Calculated properties

1. NaLi3C2O6 [C2/m]: PBE ΔE$_{f}$ -1.8 eV per atom
2. Al$_{5}$PAs$_{2}$Sb$_{2}$ [#8], Sn dopant on a Sb site (site 1 of 2), 1 out of 6: PBE lattice parameter a 13.83 Å, unit-cell edge length b 4.092 Å, lattice constant c 10.26 Å, avg. dopant–NN distance (4 neighbors) 2.659 Å, per-atom volume change ΔV/V$_{0}$ 0.026 %
3. FeCo3B2 [Fmm2]: PET-OMat-S (machine-learned potential) lowest ω$_{opt}$(Γ) (< 0 if imaginary) 151.2 cm⁻¹
4. ZnCuSSe(11$\bar{2}$0) [#156], thickness t = 7.6 Å: PBE+D4 work function Φ 5.7 eV